Compound  System  Functional  Remark  Result
otherwise clean (110)-oriented AlSb surface  reaction PH3(g) + CH3* → PH2* + CH4(g) (exchange with a surface group; the molecule's H atom bonds to the surface group's C atom, and the rest of the molecule stays on the surface) at a surface Al atom, neighbouring Sb atom carrying H, lateral cell area 1.61 nm²  r²SCAN+rVV10  -  transition-state Bader charge of the reacting Al atom 1.93 e; transition-state Bader charge of the reacting C atom -0.66 e; transition-state Bader charge of the reacting P atom 0.48 e; transition-state Bader charge of the reacting H atom 0.21 e
H-terminated AlN(0001)  reaction GaCl(g) + H* → GaHCl* (insertion in a surface bond) at a surface Al atom, H coverage of 3/4 monolayer, surface supercell of 1.00 nm²  r²SCAN+rVV10  other bonds change too  transition-state Bader charge of the reacting Al atom 1.87 e; transition-state Bader charge of the reacting H atom -0.23 e; transition-state Bader charge of the reacting Ga atom 0.71 e
(101)-oriented alpha-cristobalite SiO2 with a silanol number of 4.9 OH/nm2 (all single silanols)  reaction O-Al(NMe2)2* + H2O → O-Al(NMe2)(OH)* + HNMe2 (co-reactant's ligand exchange; following O-H* + Al(NMe2)3 → O-Al(NMe2)2* + HNMe2; the grafted Al is bonded to one O and one OH of the surface), A_cell = 1.63 nm²  r²SCAN+rVV10  charges from the smooth valence density  transition-state Bader charge of the reacting aluminum atom 2.43 e; transition-state Bader charge of the reacting nitrogen atom -1.43 e